DFT results

We ran r2SCAN meta-GGA on the (1 1 0) face of Ta8Sn in I4/mmm (20.8 Å slab) and found that its density of electronic states g(E) within roughly 0.2 eV on either side of the Fermi level is 0.986 states/eV per atom.

We ran r2SCAN+SOC on the (10-11) face of Pt (platinum) in P6_3/mmc (8.6 Å slab) (remark: doubtful: it includes the strain energy of another functional's geometry) and found that its specific surface energy is 1.7 J/m2. Measurements on Pt (Fm-3m) find a mean surface energy of 2.28 J/m² (at the melting point).

We ran r2SCAN meta-GGA on a thin film exposing the (10-10) face of Ag2CrO2 (approximately 10 Å thick, with Au on the outermost Ag sites) (remark: doubtful) and found that its workfunction is 5.0 eV.

When Bi substituting for As (3-fold site) in As2Te3 in P-1 (1 in 20) is calculated with MS1 (remark: doubtful: it includes the strain energy of another functional's geometry), the substitutional energy is -0.4 eV.

When the (110) surface of Fe2PtPdNi2 in P4/mmm (5.6 Å film) is calculated with EAM (force field), the specific surface energy is 2.0 J/m2.

When the (10-11) surface of CaSn2Bi2 in R-3m (11.6 Å film) is calculated with DFT-LDA, the density of electronic states g(E) within roughly 0.2 eV on either side of the Fermi level is 0.469 states/eV per atom.

When Mg2Pd5Ag5 in C2/m is calculated with r2SCAN meta-GGA, the average volume per atom is 16 A^3/atom.

We ran DFT (PBEsol) on Ba2AgCu in R3m and found that its density of electronic states g(E) within roughly 0.4 eV on either side of the Fermi level is 0.761 states/eV per atom.

When rock-salt columbium carbide is calculated with DFT (PBEsol), the density of electronic states g(E) within roughly 0.4 eV on either side of the Fermi level is 0.362 states/eV per atom.

When the (1 1 0) face of RuSn in Pm-3m (18.1 Å slab) is calculated with optB88-vdW, the workfunction is 4.9 eV.

We ran r2SCAN+SOC on Pd3S2 in R32 and found that its density of electronic states g(E) within roughly 0.2 eV on either side of the Fermi level is 0.363 states/eV per atom.

When a neutral Al vacancy in Ca2AlGeP in P21/m (30-atom cell) is calculated with r2SCAN meta-GGA, the mean radial displacement of the defect's first coordination shell (positive outward) is 0.071 Å and the maximum host-atom displacement is 0.605 Å.

We ran vdW-DF3-opt1 on the (1 0 0) face of Zr4NbN4 in I4/m (3.5 Å slab) (remark: doubtful: it includes the strain energy of another functional's geometry) and found that its specific surface energy is 2.4 J/m2.

When the (10-10) face of Au2Cu3In in P-62m (8.5 Å slab) is calculated with PET-OMat-S (machine-learned potential), the specific surface energy is 1.0 J/m2.

When Y8C2BiSb3 in Amm2 is calculated with r2SCAN+SOC (remark: doubtful: it includes the strain energy of another functional's geometry), the energy of mixing ΔE_mix (reference states: Y4CSb2 and Y4CBi2, both in space group I4/mmm) is 0.932 meV/atom.

When ordered Ga0.75Al0.25P in P3m1 is calculated with N12-SX, the calculated width of the largest electronic gap close to E_F is 2.290 eV and the calculated HOMO-LUMO energy gap ΔE_HL is 2.290 eV.

We ran DFT-LDA on a neutral P vacancy in NaBeP in P6_3/mmc (54 atoms per supercell) and found that its calculated width of the largest electronic gap close to E_F is 0.877 eV and its calculated HOMO-LUMO energy gap ΔE_HL is 0.000 eV.

When Ba2Ca7Se3Te6 in Cm is calculated with r2SCAN meta-GGA, the average volume per atom is 33 A^3/atom.

We ran r2SCAN meta-GGA on a neutral Cs vacancy (site 2 of 3) in ordered Cs1.5Rb0.5Te in P-4m2 (24 atoms per supercell) and found that its mean radial displacement of the defect's first coordination shell (positive outward) is 0.125 Å and its maximum host-atom displacement is 0.181 Å.

When B4PN3 in Imm2 is calculated with rev-vdW-DF2, the average volume per atom is 11 A^3/atom.

When Zr4Ag3 in I4/mmm is calculated with r2SCAN+SOC (remark: doubtful: it includes the strain energy of another functional's geometry), the formation energy from the elements is -0.1 eV atom⁻¹.

We ran HSE06 hybrid DFT on the (1 0 0) face of TiCuGeSi in P4/nmm (9.0 Å slab) and found that its calculated bandgap is 0.0 eV.

We ran TASK on Y2MnS4 in Fd-3m and found that its maximum site-projected spin moment is 4.497 μB.

We ran DD-PBE0 on Cd3SeTe2 in P-4m2 and found that its calculated width of the largest electronic gap close to E_F is 1.273 eV and its calculated HOMO-LUMO energy gap ΔE_HL is 1.273 eV.